formula; symmetry; system; method; peak τ-scaled power factor σS²/τ at 600 K under the constraint abs(S) ≥ 100 μV K⁻¹ [×10¹⁰ W/(m K² s)]; peak τ-scaled power factor σS²/τ at 900 K under the constraint abs(S) ≥ 100 μV K⁻¹ [×10¹⁰ W/(m K² s)]
AgCd2GaTe4; #121; electrons; r2SCAN + spin-orbit coupling; 3.0; 7.2